| Formula | Symmetry | Case | Theory | Remark | Enthalpy of formation [eV/atom] | observed |
|---|---|---|---|---|---|---|
| CaMgAgGa | F4̄3m | - | HSE06 | doubtful: it includes the strain energy of another functional's geometry | -0.27 | - |
| SrAuP | P6̄m2 | - | r2SCAN | - | -1.03 | - |
| Ag2HgSnS2Te2 | C2 | - | PBEsol | - | -0.16 | - |
| La₂Ni₃PdAs₄ | C222 | - | PET-OMat-S (machine-learned potential) | - | -0.84 | - |
| CaCd₄Se₄Te | Cm | - | r2SCAN | - | -0.92 | - |
| CaAlGeH | P3m1 | - | SevenNet-l3i5 (machine-learned potential) | - | -0.46 | - |
| ZnAlInO₄ | Imma | - | vdW-DF | - | -2.13 | - |
| ScSeCl | F4̄3m | - | SevenNet-0+D3(BJ) (machine-learned potential) | - | -1.81 | - |
| ZnHOF | R3m | started as R3m | PBEsol | - | -1.67 | - |
| SrAu₅ | P6/mmm | - | PET-OMat-S (machine-learned potential) | - | -0.47 | - |
| Ga₈As₅Sb₃ | R3m | - | optPBE-vdW | doubtful: it includes the strain energy of another functional's geometry | -0.23 | - |
| AlInGa₂N₃As | Cm | - | r2SCAN | - | -0.45 | - |
| AgGaTe2 | I-42d | - | HSE06 | - | -0.40 | formation enthalpy = -119.6 kJ/mol (298 K, EMF) |
| Ag₂ZnPbS₄ | I4̄ | - | PBEsol+D3(BJ) | - | -0.30 | - |
| PbPtO₄ | Cmmm | - | HSE06 | doubtful: it includes the strain energy of another functional's geometry | -0.63 | - |
| GaSc3N4 | C2/m | - | PBEsol | - | -1.55 | - |